Calculated properties

non-crystalline In-Ga oxide of metal composition In:Ga = 1:1, O atom (neighbours Ga at 1.89 Å (which has 3 O), Ga at 1.93 Å (5 O), Ga at 1.94 Å (4 O); 3.05 Å from the defect) at an O vacancy (charge +1; the missing O was bonded to 3 Ga; nearest metals Ga at 1.8 Å, Ga at 2.5 Å, Ga at 2.7 Å, In at 3.0 Å and Ga at 3.3 Å); r²SCAN (remark: a learned potential made the glass; it may ionize in a larger cell; this form is never the stable one in HSE06); spin-up minus spin-down s-electron count in the atomic PAW sphere: 0.008 electrons; atomic p spin population (PAW sphere): 0.034 electrons
non-crystalline Ga-Zn oxide of metal composition Ga:Zn = 5:1, Ga atom (neighbours O at 1.80, 1.83, 1.88 and 1.90 Å; nearest metal Ga at 3.06 Å; 4.47 Å from the defect) at an O vacancy (charge +1; the missing O was bonded to 3 Ga; nearest metals Ga at 1.7 Å, Ga at 1.7 Å, Ga at 1.9 Å, Ga at 3.2 Å and Zn at 3.3 Å); LAK on r2SCAN geometries (remark: a learned potential made the glass; this form is never the stable one in HSE06); spin-up minus spin-down s-electron count in the atomic PAW sphere: 0.009 electrons; atomic p spin population (PAW sphere): 0.010 electrons; d-orbital spin population in the atom's PAW sphere: 0.002 electrons
non-crystalline In-Ga oxide of metal composition In:Ga = 1:2, In atom (neighbours O at 2.12, 2.15, 2.19, 2.24 and 2.51 Å; nearest metal Ga at 2.97 Å; 3.71 Å from the defect) at an O vacancy (charge +1; the missing O was bonded to 1 In and 2 Ga; nearest metals Ga at 1.7 Å, In at 1.9 Å, Ga at 2.3 Å, In at 2.7 Å and Ga at 3.5 Å); r²SCAN (remark: a learned potential made the glass; this form is never the stable one in HSE06); spin-up minus spin-down s-electron count in the atomic PAW sphere: 0.026 electrons; atomic p spin population (PAW sphere): 0.015 electrons; d-orbital spin population in the atom's PAW sphere: 0.006 electrons
a-In–Ga–Zn–O with cation ratio In:Ga:Zn = 4:2:3, In atom (neighbours O at 2.08, 2.08, 2.10, 2.14 and 2.22 Å; nearest metal Zn at 2.97 Å; 3.18 Å from the defect) at interstitial H (charge 0; as H on metal; nearest metals Zn at 1.7 Å, In at 2.4 Å, Zn at 3.0 Å, In at 3.2 Å and Zn at 3.2 Å); LAK on r2SCAN geometries (remark: a learned potential made the glass; the structure isn't a minimum in HSE06; this form is never the stable one in HSE06); spin-up minus spin-down s-electron count in the atomic PAW sphere: -0.001 electrons; atomic p spin population (PAW sphere): -0.002 electrons; d-orbital spin population in the atom's PAW sphere: 0.000 electrons
non-crystalline In-Ga oxide of metal composition In:Ga = 1:5, O atom (neighbours In at 2.06 Å (which has 6 O), In at 2.08 Å (5 O), In at 2.09 Å (5 O); 2.51 Å from the defect) at interstitial H (charge 0; as H on metal; nearest metals Ga at 2.2 Å, Ga at 2.9 Å, In at 3.1 Å, Ga at 3.3 Å and Ga at 3.3 Å); HSE06 on r2SCAN geometries (remark: a learned potential made the glass; the structure isn't a minimum in HSE06; this form is never the stable one in HSE06); spin-up minus spin-down s-electron count in the atomic PAW sphere: 0.002 electrons; atomic p spin population (PAW sphere): 0.021 electrons
a-In–Ga–Zn–O with cation ratio In:Ga:Zn = 1:4:1, O atom (neighbours Ga at 1.82 Å (which has 4 O), Ga at 1.85 Å (3 O), Ga at 2.02 Å (5 O); 2.91 Å from the defect) at an O vacancy (charge +1; the missing O was bonded to 1 In and 2 Ga; nearest metals Ga at 1.7 Å, In at 2.2 Å, Ga at 2.7 Å, In at 3.4 Å and Ga at 3.4 Å); HSE06 on r2SCAN geometries (remark: a learned potential made the glass; this form is never the stable one in HSE06); spin-up minus spin-down s-electron count in the atomic PAW sphere: 0.008 electrons; atomic p spin population (PAW sphere): 0.033 electrons
amorphous In-Ga-Zn oxide (In:Ga:Zn = 10:1:1), O atom (neighbours In at 2.05 Å (which has 3 O), In at 2.08 Å (6 O), In at 2.15 Å (5 O); 4.97 Å from the defect) at an O vacancy holding one H (charge 0; as H on metal; the missing O was bonded to 3 In; nearest metals In at 2.1 Å, In at 2.1 Å, In at 3.1 Å, In at 3.7 Å and Ga at 3.7 Å); LAK on r2SCAN geometries (remark: a learned potential made the glass; it may ionize in a larger cell; this form is never the stable one in HSE06); spin-up minus spin-down s-electron count in the atomic PAW sphere: 0.007 electrons; atomic p spin population (PAW sphere): 0.040 electrons
glassy Ga2O3, O atom (neighbours Ga at 1.85 Å (which has 4 O), Ga at 1.89 Å (4 O), Ga at 1.96 Å (5 O); 3.46 Å from the defect) at an O vacancy holding one H (charge 0; as H on metal; the missing O was bonded to 3 Ga; nearest metals Ga at 1.6 Å, Ga at 2.0 Å, Ga at 2.1 Å, Ga at 3.3 Å and Ga at 3.4 Å); LAK on r2SCAN geometries (remark: a learned potential made the glass; this form is never the stable one in HSE06); spin-up minus spin-down s-electron count in the atomic PAW sphere: 0.006 electrons; atomic p spin population (PAW sphere): 0.037 electrons
amorphous In-Ga-Zn oxide (In:Ga:Zn = 1:3:6), O atom (neighbours Zn at 1.88 Å (which has 4 O), Zn at 1.91 Å (4 O), In at 2.13 Å (5 O); 2.81 Å from the defect) at an O vacancy (charge +1; the missing O was bonded to 1 Ga and 3 Zn; nearest metals Zn at 1.8 Å, Zn at 2.1 Å, Zn at 2.3 Å, Ga at 2.7 Å and Zn at 2.9 Å); LAK on r2SCAN geometries (remark: a learned potential made the glass; this form is never the stable one in HSE06); spin-up minus spin-down s-electron count in the atomic PAW sphere: 0.006 electrons; atomic p spin population (PAW sphere): 0.051 electrons
amorphous In-Ga-Zn oxide (In:Ga:Zn = 1:3:2), Ga atom (neighbours O at 1.84, 1.85, 1.87 and 1.88 Å; nearest metal In at 3.00 Å; 2.71 Å from the defect) at interstitial H (charge 0; as H on metal; nearest metals In at 2.2 Å, Ga at 2.7 Å, Ga at 2.9 Å, Zn at 3.0 Å and Zn at 3.0 Å); HSE06 on r2SCAN geometries (remark: a learned potential made the glass; this form is never the stable one in HSE06); spin-up minus spin-down s-electron count in the atomic PAW sphere: -0.001 electrons; atomic p spin population (PAW sphere): -0.002 electrons; d-orbital spin population in the atom's PAW sphere: 0.000 electrons
a-In–Ga–Zn–O with cation ratio In:Ga:Zn = 1:1:2, O atom (neighbours Ga at 1.81 Å (which has 3 O), Zn at 1.95 Å (4 O), In at 2.03 Å (5 O); 2.79 Å from the defect) at an O vacancy (charge +1; the missing O was bonded to 2 Ga and 1 Zn; nearest metals Ga at 1.9 Å, Zn at 2.6 Å, Ga at 2.9 Å, Zn at 3.1 Å and Zn at 3.2 Å); r²SCAN (remark: a learned potential made the glass; this form is never the stable one in HSE06); spin-up minus spin-down s-electron count in the atomic PAW sphere: 0.006 electrons; atomic p spin population (PAW sphere): 0.053 electrons
non-crystalline Ga-Zn oxide of metal composition Ga:Zn = 1:1, Ga atom (neighbours O at 1.84, 1.86 and 1.91 Å; H at 1.61 Å; nearest metal Ga at 2.86 Å; 1.55 Å from the defect) at an O vacancy holding one H (charge 0; as H on metal; the missing O was bonded to 2 Ga and 1 Zn; nearest metals Ga at 1.6 Å, Ga at 2.0 Å, Zn at 2.2 Å, Ga at 3.3 Å and Ga at 3.5 Å); LAK on r2SCAN geometries (remark: a learned potential made the glass; it may ionize in a larger cell; this form is never the stable one in HSE06); spin-up minus spin-down s-electron count in the atomic PAW sphere: -0.007 electrons; atomic p spin population (PAW sphere): -0.003 electrons; d-orbital spin population in the atom's PAW sphere: 0.013 electrons